According to PBEsol, a CaAl2Si2-type BaMg2As2(11-20) slab [No. 164] (13.4-Å-thick slab) has an electron affinity of 2.83 eV.

According to PBEsol+DMFT, MnCu3Al6 [No. 156] has a largest lasting moment of a d shell in the paramagnet of 1.411 μB, a largest instantaneous moment of a d shell of 2.275 μB and a mass enhancement of the quasiparticles of 2.418.